Computed values

A Ga atom (neighbours O at 1.83, 1.83 and 1.90 Å; nearest metal Zn at 2.79 Å; 1.55 Å from the defect) with the most spin in its sphere at an O vacancy (charge +1; the missing O was bonded to 1 Ga and 3 Zn; nearest metals Ga at 1.6 Å, Zn at 2.0 Å, Zn at 2.0 Å, Zn at 2.6 Å and Zn at 3.5 Å) in amorphous In-Ga-Zn-O (In:Ga:Zn = 1:3:6) was studied in LAK on r²SCAN geometries (remark: a learned potential made the glass; this form is never the stable one in HSE06), where its s-orbital spin population in the atom's PAW sphere equals 0.089 electrons, its p spin population ρp inside the atom's PAW sphere equals 0.113 electrons and its d-orbital spin population in the atom's PAW sphere equals 0.007 electrons. An In atom (neighbours O at 2.07, 2.07, 2.10, 2.13 and 2.30 Å; nearest metal Zn at 2.82 Å; 2.6 Å from the defect) at an O vacancy holding one H (charge 0; as H on metal; the missing O was bonded to 2 In, 1 Ga and 1 Zn; nearest metals Zn at 2.0 Å, Ga at 2.2 Å, In at 2.6 Å, In at 2.9 Å and Ga at 3.2 Å) in a-InGaZnO4 (low density, 4.75 g/cc) was studied in r²SCAN (remark: a learned potential made the glass; this form is never the stable one in HSE06), where its s-orbital spin population in the atom's PAW sphere equals 0.011 electrons, its p spin population ρp inside the atom's PAW sphere equals 0.006 electrons and its d-orbital spin population in the atom's PAW sphere equals 0.000 electrons. Within LAK on r²SCAN geometries, an O atom (neighbours Zn at 2.09 Å (which has 4 O), In at 2.14 Å (3 O), In at 2.18 Å (6 O), In at 2.26 Å (6 O); 3.02 Å from the defect) at an O vacancy (charge +1; the missing O was bonded to 3 In; nearest metals In at 2.0 Å, In at 2.1 Å, In at 2.9 Å, In at 3.2 Å and In at 3.7 Å) in amorphous In-Zn oxide (In:Zn = 2:1) (remark: a learned potential made the glass; it may ionize in a larger cell; this form is never the stable one in HSE06) is found to have a s-orbital spin population in the atom's PAW sphere of 0.006 electrons and a p spin population ρp inside the atom's PAW sphere of 0.041 electrons. Within LAK on r²SCAN geometries, an O atom (neighbours Ga at 1.88 Å (which has 4 O), Ga at 1.91 Å (4 O), Ga at 1.92 Å (4 O); 2.91 Å from the defect) at an O vacancy (charge +1; the missing O was bonded to 1 Ga and 2 Zn; nearest metals Ga at 1.6 Å, Zn at 1.6 Å, Zn at 2.5 Å, Ga at 3.3 Å and Ga at 3.3 Å) in a-Ga-Zn-O (cation ratio Ga:Zn = 1:1) (remark: a learned potential made the glass; this form is never the stable one in HSE06) is found to have a s-orbital spin population in the atom's PAW sphere of 0.010 electrons and a p spin population ρp inside the atom's PAW sphere of 0.064 electrons. Within LAK on r²SCAN geometries, a Zn atom (neighbours O at 1.90, 1.95 and 1.99 Å; nearest metal Zn at 2.67 Å; 1.75 Å from the defect) with the most spin in its sphere at an O vacancy (charge +1; the missing O was bonded to 4 Zn; nearest metals Zn at 1.7 Å, Zn at 1.7 Å, Zn at 2.2 Å, Zn at 3.2 Å and Zn at 3.3 Å) in a-Ga-Zn-O (cation ratio Ga:Zn = 1:2) (remark: a learned potential made the glass; the structure isn't a minimum in HSE06; this form is never the stable one in HSE06) is found to have a s-orbital spin population in the atom's PAW sphere of 0.067 electrons, a p spin population ρp inside the atom's PAW sphere of 0.073 electrons and a d-orbital spin population in the atom's PAW sphere of 0.003 electrons. Within HSE06 on r²SCAN geometries, an In atom (neighbours O at 2.05, 2.05, 2.13, 2.19 and 2.23 Å; nearest metal Ga at 3.11 Å; 4.66 Å from the defect) at an O vacancy (charge +1; the missing O was bonded to 3 Ga; nearest metals Ga at 1.8 Å, Ga at 2.3 Å, Ga at 2.7 Å, Ga at 2.9 Å and Ga at 3.0 Å) in a-In-Ga-O (cation ratio In:Ga = 1:2) (remark: a learned potential made the glass; it may ionize in a larger cell; this form is never the stable one in HSE06) is found to have a s-orbital spin population in the atom's PAW sphere of 0.004 electrons, a p spin population ρp inside the atom's PAW sphere of 0.002 electrons and a d-orbital spin population in the atom's PAW sphere of 0.001 electrons. An In atom (neighbours O at 2.08, 2.12, 2.22, 2.27 and 2.32 Å; nearest metal In at 2.83 Å; 1.8 Å from the defect) with the most spin in its sphere at an O vacancy (charge +1; the missing O was bonded to 3 In; nearest metals In at 1.8 Å, In at 2.3 Å, In at 2.7 Å, In at 3.8 Å and In at 3.9 Å) in amorphous In-Ga-Zn-O (In:Ga:Zn = 4:1:1) was studied in HSE06 on r²SCAN geometries (remark: a learned potential made the glass; it may ionize in a larger cell; this form is never the stable one in HSE06), where its s-orbital spin population in the atom's PAW sphere equals 0.065 electrons, its p spin population ρp inside the atom's PAW sphere equals 0.040 electrons and its d-orbital spin population in the atom's PAW sphere equals 0.007 electrons. Within HSE06 on r²SCAN geometries, a Ga atom (neighbours O at 1.86, 1.91, 1.91 and 1.92 Å; nearest metal Ga at 2.82 Å; 1.78 Å from the defect) at an O vacancy holding one H (charge 0; as H on metal; the missing O was bonded to 3 Ga; nearest metals Ga at 1.4 Å, Ga at 1.8 Å, Ga at 2.6 Å, Ga at 3.4 Å and Ga at 3.5 Å) in amorphous Ga2O3 (remark: a learned potential made the glass; this form is never the stable one in HSE06) is found to have a s-orbital spin population in the atom's PAW sphere of 0.019 electrons, a p spin population ρp inside the atom's PAW sphere of 0.036 electrons and a d-orbital spin population in the atom's PAW sphere of 0.021 electrons. An In atom (neighbours O at 2.04, 2.06, 2.12, 2.19 and 2.32 Å; nearest metal In at 3.26 Å; 6.12 Å from the defect) at an O vacancy holding one H (charge 0; as H on metal; the missing O was bonded to 2 In and 2 Ga; nearest metals Ga at 2.0 Å, In at 2.3 Å, Ga at 2.4 Å, In at 2.4 Å and Ga at 3.4 Å) in a-In-Ga-O (cation ratio In:Ga = 3:1) was studied in HSE06 on r²SCAN geometries (remark: a learned potential made the glass; it may ionize in a larger cell; this form is never the stable one in HSE06), where its s-orbital spin population in the atom's PAW sphere equals 0.004 electrons, its p spin population ρp inside the atom's PAW sphere equals 0.002 electrons and its d-orbital spin population in the atom's PAW sphere equals 0.001 electrons. Within LAK on r²SCAN geometries, a Zn atom (neighbours O at 1.95, 1.97, 1.99 and 2.16 Å; H at 1.75 Å; nearest metal Ga at 2.85 Å; 1.75 Å from the defect) at interstitial H (charge 0; as H on metal; nearest metals Zn at 1.7 Å, Ga at 2.8 Å, Ga at 2.8 Å, Zn at 3.0 Å and Zn at 3.1 Å) in amorphous In-Ga-Zn-O (In:Ga:Zn = 1:3:2) (remark: a learned potential made the glass; the structure isn't a minimum in HSE06; this form is never the stable one in HSE06) is found to have a s-orbital spin population in the atom's PAW sphere of -0.011 electrons, a p spin population ρp inside the atom's PAW sphere of 0.014 electrons and a d-orbital spin population in the atom's PAW sphere of 0.081 electrons. An In atom (neighbours O at 2.13, 2.14, 2.23, 2.23, 2.25 and 2.43 Å; nearest metal Zn at 3.29 Å; 3.11 Å from the defect) at interstitial H (charge 0; as H on metal; nearest metals Ga at 1.8 Å, Zn at 2.6 Å, Zn at 2.7 Å, Ga at 2.7 Å and In at 3.1 Å) in amorphous In-Ga-Zn-O (In:Ga:Zn = 5:1:6) was studied in HSE06 on r²SCAN geometries (remark: a learned potential made the glass; this form is never the stable one in HSE06), where its s-orbital spin population in the atom's PAW sphere equals -0.002 electrons, its p spin population ρp inside the atom's PAW sphere equals -0.002 electrons and its d-orbital spin population in the atom's PAW sphere equals 0.000 electrons. Within r²SCAN, an O atom (neighbours Ga at 1.83 Å (which has 4 O), Ga at 1.90 Å (5 O), Ga at 1.94 Å (5 O); H at 2.26 Å; 2.26 Å from the defect) at interstitial H (charge 0; as H on metal; nearest metals Ga at 2.1 Å, Ga at 2.1 Å, Ga at 2.6 Å, Ga at 3.0 Å and Ga at 3.1 Å) in a-In-Ga-O (cation ratio In:Ga = 1:5) (remark: a learned potential made the glass; this form is never the stable one in HSE06) is found to have a s-orbital spin population in the atom's PAW sphere of 0.004 electrons and a p spin population ρp inside the atom's PAW sphere of 0.067 electrons. Within r²SCAN, a Ga atom (neighbours O at 1.80, 1.81 and 1.84 Å; nearest metal Zn at 3.02 Å; 2.02 Å from the defect) at an O vacancy (charge +1; the missing O was bonded to 1 In, 1 Ga and 2 Zn; nearest metals Ga at 2.0 Å, Zn at 2.1 Å, Zn at 2.3 Å, In at 2.6 Å and Ga at 3.3 Å) in amorphous In-Ga-Zn-O (In:Ga:Zn = 3:1:2) (remark: a learned potential made the glass; this form is never the stable one in HSE06) is found to have a s-orbital spin population in the atom's PAW sphere of 0.029 electrons, a p spin population ρp inside the atom's PAW sphere of 0.045 electrons and a d-orbital spin population in the atom's PAW sphere of 0.011 electrons. An O atom (neighbours Zn at 1.99 Å (which has 4 O), In at 2.15 Å (6 O), In at 2.20 Å (5 O), In at 2.31 Å (6 O); 2.74 Å from the defect) at an O vacancy holding two H (charge +1; as two H on metals; the missing O was bonded to 4 In and 1 Zn; nearest metals Zn at 1.9 Å, In at 2.4 Å, In at 2.6 Å, In at 2.8 Å and In at 2.8 Å) in a-In-Zn-O (cation ratio In:Zn = 5:1) was studied in HSE06 on r²SCAN geometries (remark: a learned potential made the glass; the structure isn't a minimum in HSE06; this form is never the stable one in HSE06), where its s-orbital spin population in the atom's PAW sphere equals 0.002 electrons and its p spin population ρp inside the atom's PAW sphere equals 0.047 electrons. An In atom (neighbours O at 2.12, 2.15, 2.17, 2.21 and 2.38 Å; H at 2.08 Å; nearest metal Ga at 2.92 Å; 2.08 Å from the defect) at an O vacancy holding one H (charge 0; as H on metal; the missing O was bonded to 2 In, 1 Ga and 1 Zn; nearest metals In at 1.9 Å, In at 2.0 Å, In at 2.6 Å, In at 2.8 Å and Ga at 3.4 Å) in amorphous In-Ga-Zn-O (In:Ga:Zn = 2:3:1) was studied in r²SCAN (remark: a learned potential made the glass; this form is never the stable one in HSE06), where its s-orbital spin population in the atom's PAW sphere equals 0.001 electrons, its p spin population ρp inside the atom's PAW sphere equals 0.000 electrons and its d-orbital spin population in the atom's PAW sphere equals 0.000 electrons. A Zn atom (neighbours O at 1.89, 1.95 and 1.99 Å; nearest metal Zn at 2.58 Å; 1.8 Å from the defect) with the most spin in its sphere at an O vacancy (charge +1; the missing O was bonded to 3 In and 2 Zn; nearest metals Zn at 1.8 Å, In at 2.2 Å, In at 2.4 Å, Zn at 2.5 Å and In at 2.7 Å) in a-In-Zn-O (cation ratio In:Zn = 1:2) was studied in LAK on r²SCAN geometries (remark: a learned potential made the glass; it may ionize in a larger cell; this form is never the stable one in HSE06), where its s-orbital spin population in the atom's PAW sphere equals 0.050 electrons, its p spin population ρp inside the atom's PAW sphere equals 0.053 electrons and its d-orbital spin population in the atom's PAW sphere equals -0.001 electrons. Within r²SCAN, a Ga atom (neighbours O at 1.87, 1.88 and 1.88 Å; H at 1.66 Å; nearest metal Zn at 2.90 Å; 1.66 Å from the defect) at an O vacancy holding one H (charge 0; as H on metal; the missing O was bonded to 2 Ga and 1 Zn; nearest metals Ga at 1.7 Å, Ga at 2.1 Å, Zn at 2.2 Å, Ga at 3.1 Å and Ga at 3.3 Å) in a-Ga-Zn-O (cation ratio Ga:Zn = 2:1) (remark: a learned potential made the glass; it may ionize in a larger cell; this form is never the stable one in HSE06) is found to have a s-orbital spin population in the atom's PAW sphere of -0.003 electrons, a p spin population ρp inside the atom's PAW sphere of -0.001 electrons and a d-orbital spin population in the atom's PAW sphere of 0.003 electrons. An In atom (neighbours O at 2.14, 2.17, 2.19, 2.19 and 2.20 Å; nearest metal Zn at 3.10 Å; 1.94 Å from the defect) at an O vacancy (charge +1; the missing O was bonded to 1 In, 2 Ga and 1 Zn; nearest metals Ga at 1.8 Å, In at 1.9 Å, Ga at 2.5 Å, Zn at 2.6 Å and Ga at 3.8 Å) in amorphous In-Ga-Zn-O (In:Ga:Zn = 1:2:1) was studied in r²SCAN (remark: a learned potential made the glass; this form is never the stable one in HSE06), where its s-orbital spin population in the atom's PAW sphere equals 0.033 electrons, its p spin population ρp inside the atom's PAW sphere equals 0.031 electrons and its d-orbital spin population in the atom's PAW sphere equals 0.012 electrons. An In atom (neighbours O at 2.07, 2.12, 2.13, 2.16 and 2.29 Å; nearest metal Zn at 3.11 Å; 5.38 Å from the defect) at an O vacancy holding one H (charge 0; as H on metal; the missing O was bonded to 2 Ga and 2 Zn; nearest metals Zn at 1.4 Å, Ga at 1.9 Å, Ga at 2.3 Å, Zn at 2.6 Å and Zn at 3.0 Å) in amorphous In-Ga-Zn-O (In:Ga:Zn = 1:1:4) was studied in r²SCAN (remark: a learned potential made the glass; this form is never the stable one in HSE06), where its s-orbital spin population in the atom's PAW sphere equals -0.001 electrons, its p spin population ρp inside the atom's PAW sphere equals -0.002 electrons and its d-orbital spin population in the atom's PAW sphere equals 0.000 electrons. An O atom (neighbours In at 2.15 Å (which has 5 O), In at 2.16 Å (6 O), In at 2.19 Å (4 O), In at 2.34 Å (6 O); 3.18 Å from the defect) at an O vacancy (charge +1; the missing O was bonded to 4 In; nearest metals In at 2.2 Å, In at 2.2 Å, In at 2.3 Å, In at 2.3 Å and In at 3.4 Å) in amorphous In-Ga-Zn-O (In:Ga:Zn = 10:1:1) was studied in r²SCAN (remark: a learned potential made the glass; it may ionize in a larger cell; this form is never the stable one in HSE06), where its s-orbital spin population in the atom's PAW sphere equals 0.005 electrons and its p spin population ρp inside the atom's PAW sphere equals 0.037 electrons. Within LAK on r²SCAN geometries, a Ga atom (neighbours O at 1.84, 1.84, 1.86 and 1.92 Å; nearest metal Ga at 3.03 Å; 3.19 Å from the defect) at an O vacancy (charge +1; the missing O was bonded to 2 Ga and 1 Zn; nearest metals Ga at 1.8 Å, Ga at 2.1 Å, Zn at 2.4 Å, Ga at 2.8 Å and Ga at 3.2 Å) in a-Ga-Zn-O (cation ratio Ga:Zn = 5:1) (remark: a learned potential made the glass; this form is never the stable one in HSE06) is found to have a s-orbital spin population in the atom's PAW sphere of 0.004 electrons, a p spin population ρp inside the atom's PAW sphere of -0.002 electrons and a d-orbital spin population in the atom's PAW sphere of -0.001 electrons. Within HSE06 on r²SCAN geometries, an O atom (neighbours Zn at 1.93 Å (which has 4 O), Zn at 1.96 Å (3 O), Zn at 1.98 Å (4 O), In at 2.18 Å (5 O); 2.78 Å from the defect) at interstitial H (charge 0; as H on metal; nearest metals Zn at 1.6 Å, Zn at 1.7 Å, Zn at 2.8 Å, In at 2.9 Å and Zn at 3.4 Å) in a-In-Zn-O (cation ratio In:Zn = 1:3) (remark: a learned potential made the glass; the structure isn't a minimum in HSE06; this form is never the stable one in HSE06) is found to have a s-orbital spin population in the atom's PAW sphere of 0.003 electrons and a p spin population ρp inside the atom's PAW sphere of 0.107 electrons. A Zn atom (neighbours O at 1.99, 2.03, 2.05 and 2.07 Å; H at 1.71 Å; nearest metal Zn at 2.91 Å; 1.71 Å from the defect) at interstitial H (charge 0; as H on metal; nearest metals Zn at 1.7 Å, Zn at 1.7 Å, Ga at 2.7 Å, Zn at 3.1 Å and In at 3.2 Å) in amorphous In-Ga-Zn-O (In:Ga:Zn = 1:1:2) was studied in HSE06 on r²SCAN geometries (remark: a learned potential made the glass; the structure isn't a minimum in HSE06; this form is never the stable one in HSE06), where its s-orbital spin population in the atom's PAW sphere equals -0.007 electrons, its p spin population ρp inside the atom's PAW sphere equals 0.006 electrons and its d-orbital spin population in the atom's PAW sphere equals 0.056 electrons. Within r²SCAN, an O atom (neighbours In at 2.10 Å (which has 4 O), In at 2.10 Å (5 O), Zn at 2.12 Å (4 O), In at 2.18 Å (5 O); 2.77 Å from the defect) at an O vacancy (charge +1; the missing O was bonded to 4 In; nearest metals In at 1.9 Å, In at 2.1 Å, In at 2.1 Å, In at 2.5 Å and Zn at 3.2 Å) in amorphous In-Ga-Zn-O (In:Ga:Zn = 5:1:3) (remark: a learned potential made the glass; the structure isn't a minimum in HSE06; it may ionize in a larger cell; this form is never the stable one in HSE06) is found to have a s-orbital spin population in the atom's PAW sphere of 0.007 electrons and a p spin population ρp inside the atom's PAW sphere of 0.046 electrons. A Zn atom (neighbours O at 1.87, 1.93, 1.96 and 1.99 Å; nearest metal In at 3.05 Å; 3.72 Å from the defect) at interstitial H (charge 0; as H on metal; nearest metals Zn at 1.7 Å, In at 2.1 Å, Zn at 2.6 Å, In at 2.8 Å and In at 3.0 Å) in amorphous In-Ga-Zn-O (In:Ga:Zn = 2:1:1) was studied in LAK on r²SCAN geometries (remark: a learned potential made the glass; the structure isn't a minimum in HSE06; this form is never the stable one in HSE06), where its s-orbital spin population in the atom's PAW sphere equals -0.002 electrons, its p spin population ρp inside the atom's PAW sphere equals 0.000 electrons and its d-orbital spin population in the atom's PAW sphere equals 0.013 electrons. A Zn atom (neighbours O at 1.87, 1.98, 1.98 and 2.06 Å; nearest metal Zn at 2.60 Å; 4.36 Å from the defect) at interstitial H (charge 0; as H on metal; nearest metals Zn at 1.7 Å, Zn at 1.8 Å, Zn at 2.1 Å, Zn at 3.5 Å and Ga at 3.5 Å) in amorphous In-Ga-Zn oxide (In:Ga:Zn = 2:1:3) was studied in LAK on r²SCAN geometries (remark: a learned potential made the glass; the structure isn't a minimum in HSE06; this form is never the stable one in HSE06), where its s-orbital spin population in the atom's PAW sphere equals -0.007 electrons, its p spin population ρp inside the atom's PAW sphere equals -0.003 electrons and its d-orbital spin population in the atom's PAW sphere equals 0.047 electrons. Within r²SCAN, an In atom (neighbours O at 2.03, 2.12, 2.24 and 2.25 Å; nearest metal Ga at 3.11 Å; 1.9 Å from the defect) at an O vacancy (charge +1; the missing O was bonded to 1 In and 1 Ga; nearest metals Ga at 1.9 Å, In at 1.9 Å, Ga at 2.7 Å, Zn at 3.0 Å and Ga at 3.6 Å) in amorphous In-Ga-Zn-O (In:Ga:Zn = 1:4:1) (remark: a learned potential made the glass; this form is never the stable one in HSE06) is found to have a s-orbital spin population in the atom's PAW sphere of 0.057 electrons, a p spin population ρp inside the atom's PAW sphere of 0.054 electrons and a d-orbital spin population in the atom's PAW sphere of 0.009 electrons. Within LAK on r²SCAN geometries, an O atom (neighbours Ga at 1.87 Å (which has 3 O), Ga at 1.97 Å (5 O), Zn at 2.06 Å (4 O), Zn at 2.35 Å (4 O); 2.5 Å from the defect) at an O vacancy (charge +1; the missing O was bonded to 2 Ga and 1 Zn; nearest metals Ga at 1.6 Å, Zn at 2.2 Å, Ga at 2.7 Å, Zn at 2.9 Å and Ga at 3.4 Å) in amorphous In-Ga-Zn-O (In:Ga:Zn = 2:1:2) (remark: a learned potential made the glass; this form is never the stable one in HSE06) is found to have a s-orbital spin population in the atom's PAW sphere of 0.005 electrons and a p spin population ρp inside the atom's PAW sphere of 0.049 electrons. An In atom (neighbours O at 2.09, 2.11, 2.18 and 2.53 Å; nearest metal Zn at 3.16 Å; 2.14 Å from the defect) with the most spin in its sphere at an O vacancy (charge +1; the missing O was bonded to 3 In and 1 Zn; nearest metals In at 2.1 Å, In at 2.5 Å, Zn at 2.6 Å, In at 2.9 Å and Zn at 3.4 Å) in a-In-Zn-O (cation ratio In:Zn = 1:1) was studied in LAK on r²SCAN geometries (remark: a learned potential made the glass; it may ionize in a larger cell; this form is never the stable one in HSE06), where its s-orbital spin population in the atom's PAW sphere equals 0.140 electrons, its p spin population ρp inside the atom's PAW sphere equals 0.079 electrons and its d-orbital spin population in the atom's PAW sphere equals -0.004 electrons. Within HSE06 on r²SCAN geometries, a Zn atom (neighbours O at 1.93, 2.05, 2.12 and 2.13 Å; H at 1.70 Å; nearest metal Zn at 3.04 Å; 1.7 Å from the defect) at interstitial H (charge 0; as H on metal; nearest metals Zn at 1.7 Å, Zn at 1.7 Å, Ga at 2.9 Å, Zn at 3.0 Å and Zn at 3.1 Å) in amorphous Ga-Zn oxide (Ga:Zn = 1:5) (remark: a learned potential made the glass; the structure isn't a minimum in HSE06; this form is never the stable one in HSE06) is found to have a s-orbital spin population in the atom's PAW sphere of -0.012 electrons, a p spin population ρp inside the atom's PAW sphere of -0.014 electrons and a d-orbital spin population in the atom's PAW sphere of 0.098 electrons. Within LAK on r²SCAN geometries, a Zn atom (neighbours O at 1.92, 1.99 and 1.99 Å; H at 1.78 Å; nearest metal Zn at 2.83 Å; 1.78 Å from the defect) at interstitial H (charge 0; as H on metal; nearest metals Zn at 1.6 Å, Zn at 1.8 Å, In at 2.7 Å, Zn at 2.9 Å and Zn at 2.9 Å) in a-In-Zn-O (cation ratio In:Zn = 1:5) (remark: a learned potential made the glass; the structure isn't a minimum in HSE06; this form is never the stable one in HSE06) is found to have a s-orbital spin population in the atom's PAW sphere of -0.004 electrons, a p spin population ρp inside the atom's PAW sphere of 0.010 electrons and a d-orbital spin population in the atom's PAW sphere of 0.032 electrons. Within LAK on r²SCAN geometries, an In atom (neighbours O at 2.10, 2.18, 2.20 and 2.21 Å; nearest metal In at 3.09 Å; 1.87 Å from the defect) with the most spin in its sphere at an O vacancy (charge +1; the missing O was bonded to 3 In; nearest metals In at 1.9 Å, In at 2.1 Å, In at 2.7 Å, Zn at 3.2 Å and In at 3.6 Å) in amorphous In-Ga-Zn-O (In:Ga:Zn = 3:1:1) (remark: a learned potential made the glass; this form is never the stable one in HSE06) is found to have a s-orbital spin population in the atom's PAW sphere of 0.074 electrons, a p spin population ρp inside the atom's PAW sphere of 0.081 electrons and a d-orbital spin population in the atom's PAW sphere of 0.005 electrons.